We ran PBEsol+DMFT on the (10-10) facet of barium vanadium cobalt oxide BaV₂CoO₈ in P-3 (thickness t = 13.4 Å) and found that its largest long-lived d-shell local moment in the paramagnetic state is 0.999 μ_B and its maximum short-time (τ = 0) d-shell moment is 1.564 μ_B. We ran PBEsol+DMFT on the vanadium chromium iridium silicide VCrIrSi in F-43m and found that its largest long-lived d-shell local moment in the paramagnetic state is 0.179 μ_B, its maximum short-time (τ = 0) d-shell moment is 1.832 μ_B and its effective mass enhancement is 1.210. When Ba3Cu2Fe2O5Se2 in Fmmm is calculated with PBEsol+DMFT (remark: not the ground state), the largest long-lived d-shell local moment in the paramagnetic state is 4.686 μ_B and the maximum short-time (τ = 0) d-shell moment is 4.715 μ_B. We ran PBEsol+DMFT on perovskite YTiO3 in Pnma and found that its largest long-lived d-shell local moment in the paramagnetic state is 0.874 μ_B and its maximum short-time (τ = 0) d-shell moment is 1.333 μ_B. We ran PBEsol+DMFT on the Ru-Co compound Ru₅Co in P-3m1 and found that its largest long-lived d-shell local moment in the paramagnetic state is 0.605 μ_B and its maximum short-time (τ = 0) d-shell moment is 1.625 μ_B. We ran PBEsol+DMFT on the (001) facet of Co-Pt compound CoPt₂ in Cmcm (thickness t = 7.6 Å) and found that its largest long-lived d-shell local moment in the paramagnetic state is 1.695 μ_B, its maximum short-time (τ = 0) d-shell moment is 1.940 μ_B and its effective mass enhancement is 3.534. We ran PBEsol+DMFT on a (100) film of WCo3 (about 8 Å thick ({0001} on the underlying hexagonal axes), with Ir for the outermost Co) and found that its largest long-lived d-shell local moment in the paramagnetic state is 0.413 μ_B, its maximum short-time (τ = 0) d-shell moment is 1.487 μ_B and its effective mass enhancement is 1.372. We ran PBEsol+DMFT on a neutral Al vacancy (next to 5 Al, 8 Fe and 1 Ta) in TaFe4Al3 in P4/mmm (32-atom cell) and found that its largest long-lived d-shell local moment in the paramagnetic state is 1.588 μ_B and its maximum short-time (τ = 0) d-shell moment is 2.212 μ_B. When a neutral Co vacancy defect (site 1 of 2) in Ir-Co-Ni compound IrCo₆Ni in P-6m2 (periodic cell with 24 atoms) is calculated with PBEsol+DMFT, the largest long-lived d-shell local moment in the paramagnetic state is 0.865 μ_B and the maximum short-time (τ = 0) d-shell moment is 1.660 μ_B. We ran PBEsol+DMFT on a substitutional Be impurity at the Ge site in hexagonal Mn₃Ge in P6₃/mmc (1-in-6 replacement) and found that its largest long-lived d-shell local moment in the paramagnetic state is 3.028 μ_B and its maximum short-time (τ = 0) d-shell moment is 3.330 μ_B. When the (110) facet of Ir-Co-Pt-Al compound IrCoPtAl in P4mm (thickness t = 5.9 Å) is calculated with PBEsol+DMFT, the largest long-lived d-shell local moment in the paramagnetic state is 1.774 μ_B and the maximum short-time (τ = 0) d-shell moment is 1.961 μ_B. When the (100) surface of Rh3Ga in I4/mmm (3.8 Å film) is calculated with PBEsol+DMFT, the largest long-lived d-shell local moment in the paramagnetic state is 0.223 μ_B, the maximum short-time (τ = 0) d-shell moment is 1.298 μ_B and the effective mass enhancement is 1.318. We ran PBEsol+DMFT on the strontium copper oxide SrCuO₄ in P-1 and found that its largest long-lived d-shell local moment in the paramagnetic state is 0.000 μ_B and its maximum short-time (τ = 0) d-shell moment is 0.823 μ_B. When the (11-20) facet of sodium lithium copper fluoride NaLiCuF₆ in P312 (thickness t = 7.5 Å) is calculated with PBEsol+DMFT, the largest long-lived d-shell local moment in the paramagnetic state is 1.680 μ_B and the maximum short-time (τ = 0) d-shell moment is 1.763 μ_B. We ran PBEsol+DMFT on the Fe-Co-Pt compound Fe₉CoPt₂ in P4/mmm and found that its largest long-lived d-shell local moment in the paramagnetic state is 2.342 μ_B and its maximum short-time (τ = 0) d-shell moment is 2.641 μ_B. We ran PBEsol+DMFT on a substitutional O impurity at the N site in cobalt nitride Co₈N in Fm-3m (1-in-4 replacement) and found that its largest long-lived d-shell local moment in the paramagnetic state is 1.330 μ_B and its maximum short-time (τ = 0) d-shell moment is 1.792 μ_B.